First-principles data

Compound  Space group  Functional  Shear modulus [GPa]  Elastic modulus (E) [GPa]
Pt₃InSn₅  C2/m  r2SCAN meta-GGA  42  111
W₂Os₅SiB₂  P4/mbm  r2SCAN meta-GGA  190  487
Ti₂₅Mo₅N₂₉  P4  r2SCAN meta-GGA  187  464
Li2Ca2MgSn2Te6  R-3m  r²SCAN+rVV10  24  60
Mg₆Ni₁₆P₇  Fm3̄m  r2SCAN meta-GGA  80  208
Ni3Ga2Al2  I4/mmm  r2SCAN meta-GGA  45  122
Hf₂TaC₂Sb  P6₃/mmc  r2SCAN meta-GGA  87  226
Sc2CI  P63/mmc  r²SCAN+rVV10  64  154
RbHfAsS  R3m  r2SCAN meta-GGA  33  81
Sr₆Mn₂TiGe₃O₁₈  P3̄m1  r2SCAN meta-GGA  131  319
CuAl(PO₄)F  P1̄  r2SCAN meta-GGA  67  165
BeSc2SiO6  P21/c  r2SCAN meta-GGA  111  287
Ni4MnRe4As2TeO28  P312  r²SCAN+U+rVV10  44  108
Li₃TaO₄  C2/m  r2SCAN meta-GGA  58  145
Ti₃VO₆  Pc  r2SCAN meta-GGA  86  227
Rh2MnPb  Fm-3m  r2SCAN meta-GGA  51  140